- Hf₃AlN (Cmcm, No. 63), (011) surface plane: r2SCAN work function 3.76 eV